aqueous [CrF6]³⁻ ion, octahedral coordination, spin quartet by ωB97M-V/SMD//B3LYP-D4 with no outer waters → highest occupied orbital eigenvalue εH -9.052 eV, LUMO energy (may be a diffuse state) 1.173 eV, solvation free energy (continuum model) -1922.2 kJ mol⁻¹, dipole moment about the center of mass 0.00 D
the gas-phase dissociative electron attachment e⁻ + SeMe(CF3) → SeMe⁻ + CF3 by PBE0-D3(BJ)//ωB97X-D3(BJ) (remark: not checked against measurements) → 0 K thermochemical threshold energy 1.02 eV
a-InGaZnO4 cooled at a rate of 3 × 10¹² K/s, O atom (neighbours Ga at 1.88 Å (which has 4 O), Ga at 2.00 Å (5 O), In at 2.18 Å (5 O), In at 2.28 Å (5 O); 2.24 Å from the defect) at an O vacancy (charge 0; the missing O was bonded to 3 In; nearest metals In at 1.7 Å, In at 2.1 Å, In at 2.4 Å, Ga at 2.9 Å and Ga at 3.5 Å) by r²SCAN ΔSCF (remark: not checked against measurements; a learned potential made the glass) → O 1s chemical shift in binding energy, referenced to the average of all O sites in the defect-free film 0.58 eV
Br in place of one Ru atom 2.1 Å below the Ru(0001) surface by BEEF-vdW on rescaled rev-vdW-DF2 geometries (remark: the same calculation in rev-vdW-DF2 missed its lab check on pure metals) → E_f(Br_Ru) vs. HBr(g) − 0.5 H2(g) and solid Ru 4.50 eV, E_seg (vs. equivalent site 4.2 Å deep, negative when this site is preferred) 0.18 eV
amorphous WO3 with 4.1 OH per nm² (a model of tungsten's native oxide), reaction MoCl5 → MoCl4* + Cl* at a full inhibitor layer of butylphosphonic acid (bound by BuPO3H2 + OH* → PC4H10O3* + H2O; 1.4 per nm²), 1.46 nm² cell by rev-vdW-DF2//r²SCAN+rVV10 (remark: not checked against measurements; in the adsorbed product the ligand only bridges to the surface; one patch of a glass that a learned potential made) → reaction energy from the separated reactants to the adsorbed products -0.42 eV
gaseous HfMe2, name: dimethylhafnium by ωB97M-V//ωB97X-D3(BJ) (remark: the spin-orbit correction may lower a closed shell slightly too much) → Hf 6s contribution to the hole orbital after ionisation without geometry relaxation 50 %, Hf 5d contribution to the hole orbital after ionisation without geometry relaxation 40 %, vacated-MO fraction outside the free atoms' occupied AO shells (vertical ionization) 5 %, r_rms (ionized orbital, vertical ionization) 1.8 Å
La5Ni6In11 [Cmmm], structure optimized with r2SCAN, axes chosen so that b > a > c by r²SCAN + SOC → areal ballistic conductance for transport normal to the (001) plane 0.253 ×10¹⁵ S/m², areal ballistic conductance for transport normal to the (100) plane 0.109 ×10¹⁵ S/m², areal ballistic conductance for transport normal to the (010) plane 0.110 ×10¹⁵ S/m², areal ballistic conductance for transport normal to the (110) plane 0.112 ×10¹⁵ S/m², areal ballistic conductance for transport normal to the (101) plane 0.247 ×10¹⁵ S/m², areal ballistic conductance for transport normal to the (011) plane 0.247 ×10¹⁵ S/m²
CaNiN [P42/mmc], (110) single crystal, in-plane transport perpendicular to [1-10], fully diffuse surface scattering (p = 0) by r²SCAN + a Boltzmann size-effect model (remark: not checked against measurements; its bulk resistivity comes from a calculation that missed its lab check) → line resistivity at 295 K (5 nm CD, aspect ratio 1) 1350 μΩ cm, line resistivity at 295 K (10 nm CD, aspect ratio 1) 721 μΩ cm, line resistivity at 295 K (20 nm CD, aspect ratio 1) 405 μΩ cm
rock-salt ZrN [Fm-3m], H on N's site by r²SCAN (remark: not checked against measurements) → relaxation volume 0.0 Å^3, dE_f/dε for biaxial strain in the (001) plane, tension positive 0 meV/%, slope of defect formation energy vs. axial tensile strain, uniaxial stress in the [100] direction 0 meV/%
gaseous GaH2(NiPr2), name: (diisopropylamido)dihydridogallium by PBE0-D3(BJ)//ωB97X-D3(BJ) (remark: not checked against measurements) → adiabatic IP 7.27 eV
m-ZrO2, Pd_i by DD-RSH-CAM (remark: a lower state may be missing; a further charge may be stable; this method missed its lab check) → lower limit of the stable charge states 0.00 e
Si–N bond rupture upon H2SO4 attack on the silicon nitride model compound Si(NHSiH3)2(OH)-NHSiH3 in aqueous media, extra explicit H2O: 3, etchant: 1 mol/L, preassociated, mechanism: associative, path: alternative to lowest found by ωB97M-V/C-PCM//B3LYP-D4 (remark: this method missed its lab check; ωB97M-V's Si-N barriers are far below those from measured etch rates) → Gibbs energy of activation at 25 °C taken as the largest increase from the reactants or any preceding minimum 21.0 kJ mol⁻¹